[LDA] Ruddlesden-Popper Sr4Ti3O10 with 2 Al for Ti and 1 O vacancy in 2 formula units, lowest arrangement found, stress-free, space group Amm2, the ideal Ruddlesden-Popper cell's axes a ≤ b (remark: the same calculation in r2SCAN+rVV10 missed its lab check; its symmetry isn't settled): frequency of the soft mode polarized along a = 162 cm-1, frequency of the b-polarised soft phonon = 162 cm-1, soft TO mode frequency for E ∥ c = 178 cm-1, fractional soft-mode contribution to ε_ion along a = 0.11, soft-mode fraction of the ionic dielectric constant along b = 0.11, fraction of the c-axis ionic permittivity due to the soft mode = 0.32
[ωB97M-V//ωB97X-D3(BJ)] the gas-phase dissociative electron attachment e⁻ + CF3CH=CHCF3 → CF3CHCCF3 + H⁻, parent molecule: (E)-1,1,1,4,4,4-hexafluoro-2-butene (remark: not checked against measurements): 0 K thermochemical threshold energy = 4.17 eV
[HSE06 at r²SCAN's lattice] Si, substitutional Zn impurity paired with an interstitial Li atom (Zn_Si–Li_i), trigonal C_3v center, charge q = -1: bond length r(Li–Zn) at the defect centre (64-site cell, one-point Brillouin-zone sampling) = 2.339 Å
[HSE06] amorphous oxide of indium, gallium and tin, metal atomic ratio 4:1:1 (remark: a learned potential made the glass; not checked against measurements; this method's gaps are too narrow, to judge by measurements on In-Ga-Zn oxides; larger cells give narrower gaps): calculated band gap counting localised tail states as part of the bands = 2.17 eV
[r²SCAN + T-matrix and Boltzmann transport] MgO [Fm-3m], Be on Mg's site, neutral, Be relaxed off the site, 1e20 defects/cm³, 300 K, relaxation-time approximation (remark: this method missed its lab check): phonon frequency at 50% cumulative lattice thermal conductivity = 5.6 THz, phonon mean free path Λ corresponding to a normalized cumulative thermal conductivity of 50% = 32 nm
[ωB97X-D3(BJ)] gaseous GeCl3(OSiMe3), name: trichloro(trimethylsiloxy)germane: Hirshfeld atomic charge of Ge = 0.50 e, Hirshfeld atomic charge of each Cl = -0.11 e, Hirshfeld charge on the trimethylsiloxo ligand = -0.15 e
[PBEsol at r²SCAN's lattice] 4H-SiC [P63mc, hexagonal], C-on-Si antisite defect paired with a native C interstitial (C_Si–C_i), 4H polytype, charge -1, Cs symmetry, local vibrational mode: the 2nd highest of 2: harmonic vibrational frequency = 1105 cm-1
[rev-vdW-DF2 on r²SCAN+rVV10 geometries] amorphous organosilicate dielectric (SiCOH) averaging 0.33 methyl groups per silicon atom (simulated as Si30C10O55H30), one H2 molecule (remark: not checked against measurements; the glass is a bond-switching model; in some cells the gas only turns or shifts at the saddle, or the top is approximate, as no saddle converged): median permeation activation energy EP (5 cells, maximum along the most favorable pathway through the glass, measured from the free gas) = 0.17 eV, median percolation barrier for diffusion through 5 glass cells, each measured from its deepest site = 0.30 eV